B1 magnesium telluride / r2SCAN+rVV10 / rms vibrational amplitude of magnesium along a single axis at T = 0 K: 0.067 Å / rms vibrational amplitude of tellurium along a single axis at T = 0 K: 0.041 Å
SrAl2H2 (No. 164) / r2SCAN / rms vibrational amplitude of strontium along a single axis at T = 0 K: 0.046 Å / rms vibrational amplitude of aluminum along a single axis at T = 0 K: 0.055 Å / rms vibrational amplitude of hydrogen along a single axis at T = 0 K: 0.148 Å
BaSe3 (P-421m) / r2SCAN+rVV10 / rms vibrational amplitude of barium along a single axis at T = 0 K: 0.042 Å / rms vibrational amplitude of selenium along a single axis at T = 0 K: 0.046 Å
barium zirconium borate (No. 167) / r2SCAN / rms vibrational amplitude of barium along a single axis at T = 0 K: 0.040 Å / rms vibrational amplitude of zirconium along a single axis at T = 0 K: 0.035 Å / rms vibrational amplitude of boron along a single axis at T = 0 K: 0.054 Å / rms vibrational amplitude of oxygen along a single axis at T = 0 K: 0.063 Å
Ca5Sb3F (I4/mcm) / r2SCAN+rVV10 / rms vibrational amplitude of calcium along a single axis at T = 0 K: 0.056 Å / rms vibrational amplitude of antimony along a single axis at T = 0 K: 0.040 Å / rms vibrational amplitude of fluorine along a single axis at T = 0 K: 0.063 Å
NaPr2OsO6 (No. 14) / r2SCAN / rms vibrational amplitude of sodium along a single axis at T = 0 K: 0.055 Å / rms vibrational amplitude of praseodymium along a single axis at T = 0 K: 0.033 Å / rms vibrational amplitude of osmium along a single axis at T = 0 K: 0.026 Å / rms vibrational amplitude of oxygen along a single axis at T = 0 K: 0.057 Å
VPd2 (No. 71) / r2SCAN / rms vibrational amplitude of vanadium along a single axis at T = 0 K: 0.043 Å / rms vibrational amplitude of palladium along a single axis at T = 0 K: 0.034 Å
Pt5Al3 (Pbam) / r2SCAN / rms vibrational amplitude of platinum along a single axis at T = 0 K: 0.031 Å / rms vibrational amplitude of aluminum along a single axis at T = 0 K: 0.051 Å
Cs3Al2F9 (No. 194) / r2SCAN / rms vibrational amplitude of cesium along a single axis at T = 0 K: 0.048 Å / rms vibrational amplitude of aluminum along a single axis at T = 0 K: 0.051 Å / rms vibrational amplitude of fluorine along a single axis at T = 0 K: 0.067 Å
La3CuSnS7 (No. 173) / r2SCAN / rms vibrational amplitude of lanthanum along a single axis at T = 0 K: 0.037 Å / rms vibrational amplitude of copper along a single axis at T = 0 K: 0.051 Å / rms vibrational amplitude of tin along a single axis at T = 0 K: 0.038 Å / rms vibrational amplitude of sulfur along a single axis at T = 0 K: 0.053 Å
TiP-type zirconium monoarsenide / r2SCAN / rms vibrational amplitude of zirconium along a single axis at T = 0 K: 0.036 Å / rms vibrational amplitude of arsenic along a single axis at T = 0 K: 0.037 Å
Ba2CaC6O6N6 (No. 148) / r2SCAN / rms vibrational amplitude of barium along a single axis at T = 0 K: 0.039 Å / rms vibrational amplitude of calcium along a single axis at T = 0 K: 0.050 Å / rms vibrational amplitude of carbon along a single axis at T = 0 K: 0.053 Å / rms vibrational amplitude of oxygen along a single axis at T = 0 K: 0.061 Å / rms vibrational amplitude of nitrogen along a single axis at T = 0 K: 0.060 Å
TlErS2 (No. 166) / r2SCAN+rVV10 / rms vibrational amplitude of thallium along a single axis at T = 0 K: 0.045 Å / rms vibrational amplitude of erbium along a single axis at T = 0 K: 0.034 Å / rms vibrational amplitude of sulfur along a single axis at T = 0 K: 0.052 Å
BiMg2ZrO6 (No. 146) / r2SCAN / rms vibrational amplitude of bismuth along a single axis at T = 0 K: 0.028 Å / rms vibrational amplitude of magnesium along a single axis at T = 0 K: 0.050 Å / rms vibrational amplitude of zirconium along a single axis at T = 0 K: 0.033 Å / rms vibrational amplitude of oxygen along a single axis at T = 0 K: 0.056 Å
Cu2Ga2SeS3 (C2) / r2SCAN / rms vibrational amplitude of copper along a single axis at T = 0 K: 0.052 Å / rms vibrational amplitude of gallium along a single axis at T = 0 K: 0.043 Å / rms vibrational amplitude of selenium along a single axis at T = 0 K: 0.041 Å / rms vibrational amplitude of sulfur along a single axis at T = 0 K: 0.049 Å
PdSe6Br2 (No. 2) / r2SCAN+rVV10 / rms vibrational amplitude of palladium along a single axis at T = 0 K: 0.043 Å / rms vibrational amplitude of selenium along a single axis at T = 0 K: 0.049 Å / rms vibrational amplitude of bromine along a single axis at T = 0 K: 0.054 Å